Task: estimate the r²SCAN result for AgTaWO6 (R3).
Answer: stiffness matrix element C15 10.0 GPa

Q: What does r²SCAN give for Ni2TaAl (Fm-3m)?
A: The wavelength at the reflectance minimum is 720 nm and the reflectivity at the dip wavelength is 37 %.

Task: estimate the r²SCAN result for Pd3ZnB (Cmmm).
Answer: g(EF) 0.29 per eV per atom

Q: What does r²SCAN give for the 99Ru Mössbauer spectrum of YMg3Ru (P2_1/m)?
A: The Ru isomer shift δ (vs. Ru metal) is -0.20 mm/s, the Ru quadrupole interaction eQV_zz is 0.89 mm/s, the principal component of the electric field gradient at the ruthenium site is 11.5 ×10²¹ V/m² and the electric field gradient asymmetry η at the ruthenium nucleus is 0.30.

Q: What does r²SCAN+rVV10 give for K3AgNp2S6 (C2/m)?
A: The mh at 6° to [100] is 3.4 m₀, the hole effective mass mh* at 6° from the (001) normal is 13 m₀ and the hole effective mass along [010] is 35 m₀.

Task: estimate the r²SCAN+rVV10 shifted to the HSE06 gap result for Tl2TeI2Br4 (I4/m).
Answer: refractive index for 589 nm light polarised normal to the c axis 2.77 and refractive index at 589 nm for light polarized along c 3.29

Task: estimate the r²SCAN result for C28H22Cl4O4 (P-1).
Answer: r²SCAN energy gap without spin-orbit interaction 0.82 eV

Task: estimate the r²SCAN result for Pt9AuAl2 (P4/mmm).
Answer: small-sphere absorption in water over the 400–700 nm range 14 μm²/μm³ and small-sphere absorption in water over the 700–1350 nm range 4.2 μm²/μm³

Task: estimate the r²SCAN+U result for FeHfTaO6 (P4_2nm).
Answer: Bader partial charge averaged over Fe sites 1.99 e, Bader partial charge averaged over Hf sites 2.75 e, Bader partial charge averaged over Ta sites 3.06 e and Bader partial charge averaged over O sites -1.30 e

Task: estimate the r²SCAN+U result for Li2Co(CO3)2 (P21/c).
Answer: m*h,a 10 m₀

Q: What does r²SCAN give for CmFeAsO (P4/nmm)?
A: The Bader partial charge averaged over Cm sites is 1.96 e, the Bader partial charge averaged over Fe sites is 0.50 e, the Bader partial charge averaged over As sites is -1.14 e and the Bader partial charge averaged over O sites is -1.32 e.

Task: estimate the r²SCAN+rVV10 result for C34H30N4S2 (P-1).
Answer: formation energy per atom 0.04 eV atom⁻¹